compound, system, functional, remark, result
SnGeSeTe monolayer of the SnS structure type whose top side carries Ge and Te and whose bottom side carries Sn and Se, "polar distortion along zigzag, clamped to the polar-phase lattice constants", PBEsol, not checked against measurements, relative energy (polar phase set to zero) 1.71 meV per 4-atom cell
4H-SiC, "Mg_{Si}–Ga_{Si}, 4H polytype, charge 0, spin 3/2, on the hexagonal site of Si and the quasi-cubic site of Si, about Cs symmetry, nucleus: C with 2 Si at 1.82 Å, 1 Ga at 1.99 Å and 1 Mg at 2.08 Å, with the most spin", PBEsol on HSE06 geometries, -, A_iso(¹³C) 9.95 MHz; dipolar ¹³C hyperfine coupling constant T (A∥ = a_iso + 2T) 12.1 MHz; spin density integrated over the atom's Voronoi cell 0.458 electrons
amorphous HfO2 slab bearing 6.7 OH per square nanometer of surface, "band of the O-H stretch of OH bonded to two Hf (the lower in wavenumber of 2 such; one mode per cell) at the reacting site before the step O-H* + O-HfCl3* → (O)2HfCl2* + HCl (earlier: HfCl4 binds at O-H and loses Cl as HCl), simulation cell of 1.2 nm²", r2SCAN+rVV10, "not checked against measurements; one small patch, and a learned potential made the glass", IR intensity per cell from the dynamic dipole normal to the surface 12 km/mol
F-43m GaSb with [S_Sb] = 1.1×10²¹ cm⁻³ (6.25% of Sb sites), "neutral dopants in a periodic supercell, lattice constants fixed at the undoped r2SCAN+rVV10 values, without SOC", TASK on r2SCAN geometries, not checked against measurements; the band is ill-defined at some k-points; the Fermi level is uncertain; the sampled k-points may miss some valleys, Fermi level position with respect to the conduction band edge (E_F − E_c) 0.794 eV